Simulation summary

[RPBE on r2SCAN geometries] elemental ruthenium (space group P63/mmc), intrinsic I_1 fault on the (0001) plane, compressed by 3% perpendicular to the plane, with the work term for that constant stress included (remark: not checked against measurements): fault energy per unit area = 402 mJ/m²
[r2SCAN+rVV10 with spin–orbit coupling] S adsorbed on free-standing single-layer GaS (remark: the same atoms are lower as another defect; such values missed their lab check): (-/2-) double acceptor level above the valence band = 3.40 eV, (-/2-) double acceptor level below the conduction band = -0.59 eV, (-1/-2) transition level referenced to vacuum = -3.10 eV
[transition-state theory on rev-vdW-DF2//r2SCAN+rVV10] bare Mo(110) surface, bis(cyclopentadienyl)dihydridomolybdenum adsorbed on a full inhibitor layer of acetylacetone (enol) (bound by Hacac → C5H7O2* + ½ H2; 3.3 per nm²), 1.54 nm² surface unit cell, gas-phase pressure of 10 Pa (remark: not checked against measurements; with estimated vibrations): log10(θ) at adsorption-desorption equilibrium for the intact molecule, 250 °C, reactions ignored = -8.9
[ωB97M-V/C-PCM//B3LYP-D4 with no outer waters] complex formation step C3H4N2 + [Cr(H2O)6]³⁺ ⇌ [Cr(C3H4N2)(H2O)5]³⁺ + H2O in aqueous medium, ligand, in any protonation state: imidazole (remark: the same calculation in ωB97M-V/SMD missed its lab check): log₁₀ K_bind (25 °C) = 10.2